First-principles data

* KNa8Tl4 (I4/mmm, tetragonal): DFT-r2SCAN enthalpy of formation -0.11 eV/atom